Calculated properties

compound, space group, case, theory, remark, result, measured
"magnesium- and zirconium-codoped wurtzite Al0.75Sc0.25N, with 2.08% and 2.08% of cation sites occupied, respectively", -, "stress-free, one quasi-random Al34Sc12ZrMgN48 cell, lowest unconstrained path found for polarization reversal in 48 formula units", r²SCAN, not checked against measurements, polarisation switching barrier 71.8 meV per formula unit, -
YAG (YAG), -, "beryllium-for-aluminum substitution, on the 24d site with 4 O neighbours at a mean 1.77 Å", HSE06, -, dNN(Be–O) at q = +3 1.48 Å; displacement of Be from the lattice site in charge state +3 1.48 Å; dNN(Be–O) at q = +2 1.50 Å; displacement of Be from the lattice site in charge state +2 0.61 Å; dNN(Be–O) at q = -1 1.71 Å; displacement of Be from the lattice site in charge state -1 0.00 Å, -
Al(111) (clean surface), -, "O atom (bonded to N, and to Al of the surface) of intact adsorbed NO, coverage 0.91 per nm²", r2SCAN ΔSCF on r2SCAN+rVV10 geometries, "not checked against measurements; at best metastable, as a reacted form is lower", "XPS chemical shift of O 1s vs. O bonded to 2 H in H2O(g) (adsorbate-free surface work function added) -5.50 eV; initial-state O 1s binding energy shift (vs. O bound to 2 H in gaseous H2O, work function of the adsorbate-free surface added) -0.05 eV; final-state (FS) term of the O 1s CLS (ref. O bound to 2 H in H2O gas, adsorbate-free surface WF added) -5.45 eV", -
monoclinic (P21/c) Hf0.75Zr0.25O2 with Al on 12.5% of the cation sites and compensating vacancies on 3.12% of the O sites, -, "stress-free, one quasi-random Hf21Zr7Al4O62 cell", r2SCAN+rVV10, -, mean Bader net atomic charge on hafnium 2.71 e, -
Mo(110) (clean), -, "band of the symmetric Mo-C stretch of CH bonded to two C and two Mo (mixed with the Mo-C stretch of CH bonded to two C and Mo; skeletal bend at CH bonded to two C and two Mo; one mode per cell) at the reacting site after the step RuCp2 → Ru(C5H5)* + C5H5*, 1.1 nm² cell", r2SCAN+rVV10, such values missed their lab check in r2SCAN+rVV10; the product may have lower forms, ω_harm 354 cm-1; harmonic wavenumber ν̃ of the deuterated analogue (D instead of H) 346 cm-1, -
GaN (gallium nitride), "F-43m, #216", "(110) slab, 19.1 Å slab, relaxed in the 1×1 cell, cut between atomic planes 1.59 Å apart, with Ga and N outermost on both sides, for the Ga atom 0.23 Å below the outermost atom", r²SCAN, -, z − z_bulk (z along the outward surface normal) -0.21 Å; in-plane displacement from the bulk position 0.21 Å; Bader effective charge Q 1.53 e; closest Ga-N contact 1.842 Å, -
α-quartz SiO2, P3221, "S on O's site next to interstitial H, net spin 1 μB at charge +2 and 0 μB at charge +1, in a metastable form at charge +1", DD-r2SCAN, the same atoms are lower as another defect; the pair isn't bound at some charges; such values missed their lab check, emission bandwidth at 0 K for electron capture by a center of charge +2 0.62 eV, -
corundum (alumina), -, "fluorine-for-oxygen substitution neighboring a hafnium-for-aluminum substitution, charge -1, spin 1/2, about C1 symmetry, nucleus: F with 1 Al at 1.76 Å and 1 Hf at 2.11 Å, part of the defect, 2.11 Å from the atom with the most spin", PBEsol on HSE06 geometries, in a test radical the isotropic part was over 25% off the all-electron value, a_iso(¹⁹F) 35.0 MHz; anisotropic hf coupling A_aniso of ¹⁹F (A∥ = A_iso + 2A_aniso) 68.2 MHz, -
amorphous In-Ga-Zn oxide (In:Ga:Zn = 1:2:1), -, "Zn atom (bonded to 5 O; to 6 O without the defect; 2.65 Å from the defect) at an O vacancy (charge +2; the missing O was bonded to 2 Ga and 1 Zn; nearest metals Ga at 2.5 Å, Zn at 2.7 Å, Ga at 2.7 Å, Ga at 2.9 Å and Ga at 3.1 Å)", r²SCAN, such values missed their lab check; a learned potential made the glass, ⁶⁷Zn C_Q -19.2 MHz; asymmetry parameter η of the electric field gradient tensor 0.49, -
WC, P-6m2, "WC-type structure, under a constant hydrostatic tension of 2 GPa", PBEsol, -, a 2.905 Å; unit-cell parameter c 2.832 Å, "WC (WC type, P-6m2) at ambient pressure: a = 2.9, c = 2.828 Å"
single Cl-for-O substitution in an amorphous InGaZnO4 model obtained by cooling at 3 K ps⁻¹, -, "at an O site originally bonded to Zn at 1.99 Å, In at 2.03 Å, In at 2.05 Å", r²SCAN, a learned potential made the glass; not checked against measurements; one site in one model; may include the glass's own relaxation, "Fermi level, counted upwards from the conduction band minimum, at which the ion takes two electrons and parts into a neutral O vacancy and a distant ion (charge +1) 0.45 eV", -
Pd2Si (palladium silicide), "P-62m, #189", "Re solute, rich limits set by the pure elements or spontaneous vacancies, ignoring other compounds", PBEsol on r2SCAN geometries, not checked against measurements; this route is in doubt, "activation energy for interstitial diffusion at equilibrium under Pd-rich conditions, referenced to the most stable site 3.14 eV; activation energy for interstitial diffusion at equilibrium under Si-rich conditions, referenced to the most stable site 4.27 eV", -